DFT results

According to r²SCAN, ZnGeAs2 (space group R3m) has a ΔHf of -0.16 eV/atom. In experiments on ZnGeAs2 (I-42d), the formation enthalpy is -73.2 kJ/mol.